First-principles data

α-cristobalite SiO2(101) surface with 4.9 single silanol groups per nm², surface O atom (bonded to H and Si, and to Mo of the adsorbate; level with the adsorbate-free surface's top heavy atom) beside the adsorbed product of the step O-MoCl2(OH)2* + H2O → O-MoCl(OH)3* + HCl (earlier: MoCl5 binds at O-H and loses Cl as HCl, then H2O replaces the grafted group's Cl with OH, releasing HCl (twice)), coverage 0.61 per nm² / r²SCAN+rVV10 (remark: the product may have lower forms) / d(O–H): 0.97 Å / d(O–Si): 1.65 Å / surface–adsorbate O–Mo bond length: 2.47 Å